| compound | space group | case | theory | remark | result |
|---|---|---|---|---|---|
| HfMoN2 | P-3m1 | +2% biaxial strain in the (0001) plane, other dimensions held | DFT (LDA) | - | N(E) within ~0.2 eV of EF 0.302 states/eV per atom; average band velocity magnitude at EF 3.763 10⁵ m/s; average in-plane stress (tensile positive) 12.91 GPa |
| FeCoPd | P3m1 | - | DFT-PBEsol | - | N(E) within ~0.2 eV of EF 1.190 states/eV per atom; average band velocity magnitude at EF 2.422 10⁵ m/s; degree of spin polarisation around EF -71.30 %; largest atomic spin magnetic moment 2.694 Bohr magnetons |
| monoclinic Rh2CuAl5 | Pm, No. 6 | - | DFT-PBE | - | N(E) within ~0.2 eV of EF 0.270 states/eV per atom |
| orthorhombic Ag2CuSn | Pmm2, No. 25 | (001) biaxial strain, ε = +2% | DFT-PBEsol | doubtful: the k-mesh, or the interpolation on it, may be too coarse | N(E) within ~0.2 eV of EF 0.263 states/eV per atom |
| trigonal CaMn2PAs | P3m1, No. 156 | - | DFT-PBEsol | - | N(E) within ~0.2 eV of EF 0.566 states/eV per atom; largest atomic spin magnetic moment 3.025 Bohr magnetons |
| tetragonal LuNi2B2C | I4/mmm, No. 139 | (001) biaxial strain, ε = +3% | LAK | - | N(E) within ~0.2 eV of EF 0.426 states/eV per atom |
| rhombohedral Ta2NbVC3 | R3m, No. 160 | at 10 GPa | LAK | - | N(E) within ~0.2 eV of EF 0.384 states/eV per atom |
| tetragonal Fe2CoPd | P4/mmm, No. 123 | - | DFT-PBE | - | N(E) within ~0.2 eV of EF 0.745 states/eV per atom; average band velocity magnitude at EF 3.319 10⁵ m/s; degree of spin polarisation around EF -61.77 %; largest atomic spin magnetic moment 2.823 Bohr magnetons |
| orthorhombic Fe2Pt3PdNi2 | Pmm2, No. 25 | same cell size and shape as Fe2Co3PdNi2 | DFT-PBE | doubtful | N(E) within ~0.2 eV of EF 0.953 states/eV per atom |
| rhombohedral CoAl | R-3m, No. 166 | (0001) biaxial strain, ε = -1% | DFT-PBE | doubtful | N(E) within ~0.2 eV of EF 0.862 states/eV per atom |
| orthorhombic PbPd2O3 | Cmmm, No. 65 | - | SCAN | - | N(E) within ~0.2 eV of EF 0.468 states/eV per atom |
| FeB-type HfSi | - | [100] axis strained uniaxially by -2% | DFT-PBEsol | - | N(E) within ~0.2 eV of EF 0.224 states/eV per atom; E_strain 4.088 meV/atom; uniaxial stress σ (positive in tension) -3.908 GPa |